Computed values

With PBEsol, we obtain for the (11-20) trigonal LaYCu$_2$Si$_2$ surface [P-3m1] (8.3 Å film) (remark: doubtful: the cells may differ in a second way, such as a distortion that only some of them made, so their differences needn't come from the stated change) an E$_{surf}$ of 1.6 J/m^2.
Calculations on the (11-20) rhombohedral Ga$_2$AlB$_2$As$_5$ surface [R3m] (7.5 Å film) with PBEsol yield an E$_{surf}$ of 0.6 J/m^2.